[r2SCAN+rVV10] Ag2WTe4 (I-42m, no. 121) (remark: without LO-TO splitting): highest zone-center phonon frequency = 230 cm⁻¹
[PBEsol] Rb2GeSeTe (P21/m, no. 11): volume = 38.3 Å³ per atom
[r2SCAN] Zr3Mo3C4 (C2): resistivity at 300 K = 123.8 μΩ cm
[r2SCAN] SnGe3Si6 (I-4m2), -1% uniaxial strain along [110]: lowest optical phonon at the zone centre (negative if imaginary) = 69.37 cm⁻¹
[LDA] Ac4N2O2BrCl (C222, no. 21) (remark: doubtful: the cell and its end members may not have kept one structure): energy of mixing from Ac2NOBr and Ac2NOCl in the I-4m2 structure = 1.561 meV/atom
[HSE06] Pd4AuSn (C2/m, no. 12), uniaxial strain ∥ [001]: -0.75%: lowest optical phonon at the zone centre (negative if imaginary) = 94.11 cm⁻¹
[HSE06] Ti3Rh2CoAl3 (P-62m, no. 189): calculated band gap = 0.00 eV
[TPSS] CaMn2P2 (P-3m1, no. 164), uniaxial strain ∥ [0001]: -1.5% (remark: doubtful): energy relative to the unstrained cell = 1.874 meV/atom, uniaxial stress, positive in tension = -2.260 GPa